{"formula": "Zr(NMe2)4 adsorbed on hydroxylated monoclinic HfO2(-111), with 2.3 terminal OH, 2.3 bridging OH and 2.3 H2O per nm²", "case": "coverage 0.76 per nm², reacted: ZrC8H26N4 (with H2 from the surface, on O)", "xc": "HSE06-D3//r2SCAN+rVV10", "remark": "not checked against measurements; other products may be lower", "reactive adsorption energy E_ads vs. gas-phase adsorbate (more negative = stronger binding) [eV]": -2.23}
{"formula": "CF₃COOH on unpassivated Cu₂O(111)", "case": "coverage 0.81 per nm², reacted: split into C2O2F3 (on Cu) and H (on O), 1 O-H bond opened", "xc": "ωB97M-V//r2SCAN+rVV10", "remark": "not checked against measurements; other products may be lower", "reactive adsorption energy E_ads vs. gas-phase adsorbate (more negative = stronger binding) [eV]": -1.87}
{"formula": "HCl/Ta(110), clean surface", "case": "coverage 0.81 per nm², reacted: split into Cl (on Ta) and H (on Ta), 1 Cl-H bond opened", "xc": "r2SCAN+rVV10", "remark": "this method missed its lab check; other products may be lower", "reactive adsorption energy E_ads vs. gas-phase adsorbate (more negative = stronger binding) [eV]": -3.97}
{"formula": "XeF₂ adsorbed at the hydroxylated (111) facet of bixbyite-structured Y₂O₃ bearing 3.1 bridging OH groups per nm²", "case": "coverage 0.52 per nm², reacted: split into Xe (on Y) and 2 × F (on Y), 2 Xe-F bonds opened", "xc": "rev-vdW-DF2//r2SCAN+rVV10", "remark": "not checked against measurements; other products may be lower", "reactive adsorption energy E_ads vs. gas-phase adsorbate (more negative = stronger binding) [eV]": -3.36}
{"formula": "HCl adsorbed on a clean 4H-SiC (112̄0) slab", "case": "coverage 0.93 per nm², reacted: split into Cl (on Si) and H (on C), 1 Cl-H bond opened", "xc": "ωB97M-V//r2SCAN+rVV10", "remark": "the same calculation in r2SCAN+rVV10 missed its lab check; other products may be lower", "reactive adsorption energy E_ads vs. gas-phase adsorbate (more negative = stronger binding) [eV]": -3.33}
{"formula": "MoO2Cl2 adsorbed on bare Ni(111)", "case": "coverage 1.20 per nm², reacted: split into MoO2Cl (on Ni) and Cl (on Ni), 1 Mo-Cl bond opened", "xc": "vdW-DF2", "remark": "the same calculation in r2SCAN+rVV10 missed its lab check; other products may be lower", "reactive adsorption energy E_ads vs. gas-phase adsorbate (more negative = stronger binding) [eV]": -1.60}
{"formula": "AlMe3 adsorbed on GaN(0001), with three F for every four top Ga atoms", "case": "coverage 0.95 per nm², reacted: split into AlC2H6 (on F and Ga) and CH3 (on Ga), 1 Al-C bond opened", "xc": "HSE06-D3//r2SCAN+rVV10", "remark": "not checked against measurements; the slab has an unscreened polarization field; counts from the monomer, though the vapour can be largely dimers; other products may be lower", "reactive adsorption energy E_ads vs. gas-phase adsorbate (more negative = stronger binding) [eV]": -4.88}
{"formula": "NH adsorbed at the fluorinated (0001) face of α-Al₂O₃, 15.3 bridging F per square nanometre", "case": "coverage 0.73 per nm², reacted: NHF (with F from the surface, on Al)", "xc": "r2SCAN+rVV10", "remark": "not checked against measurements; other products may be lower", "reactive adsorption energy E_ads vs. gas-phase adsorbate (more negative = stronger binding) [eV]": -0.28}